crystal & space group & case & method & remark & result \\
\hline
bond scission SiH$_3$N(CH$_3$)$_2$* → SiH$_2$N(CH$_3$)$_2$* + H* on Ru/Si-terminated CsCl-structure RuSi(110) bearing 2.1 coadsorbed trimethylenemethane per nm² & - & 0.97 nm² cell, tmm: trimethylenemethane & rev-vdW-DF2 & - & length of the breaking Si-H bond in the transition state 3.27 Å; TS imaginary mode frequency with a frozen slab (absolute value) 514 1/cm; net QTAIM charge on the adsorbate in the transition state -0.07 e; ZPE(TS) − ZPE(reactant state) -0.07 eV \\
indium gallium oxide (amorphous, 3 In per 1 Ga) & - & O atom (bonded to 3 In and 1 Ga; 3.84 Å from the defect) at interstitial H (charge -1; as a hydroxyl; nearest metals In at 2.4 Å, In at 2.6 Å, In at 2.8 Å, In at 2.8 Å and In at 3.5 Å) & LAK on r2SCAN geometries & such values missed their lab check; a learned potential made the glass; it may ionize in a larger cell; metals trap two of the electrons, and in HSE06 such forms are almost never as stable as charge +1; includes a lasting rearrangement of the glass & electric quadrupole coupling constant C_Q of the O-17 nucleus 2.01 MHz \\
α-AlF3(01-12) with one added AlF3 unit & - & ligand transfer F* + B(CH3)3 → CH3* + BF(CH3)2, which hands CH3 to the added Al atom (originally bonded to 5 F), 1.92 nm² cell & ωB97M-V//r2SCAN+rVV10 & not checked against measurements & reactant adsorption energy before reaction (negative means binding) -0.70 eV; reaction energy before product desorption, relative to the separated reactants -0.10 eV; overall reaction energy for the lowest-energy surface structure found, separated reactants to separated products 0.17 eV \\
Co1 Si2 & Fm$\bar{3}$m & one added atom of palladium, in a Co site, the original Co pushed off it & r²SCAN & - & q$_{Bader}$(Pd) -1.48 e; atomic magnetic moment of palladium 0 μB; relaxation volume 11.0 Å^3; minimum Pd-Si distance 2.44 Å \\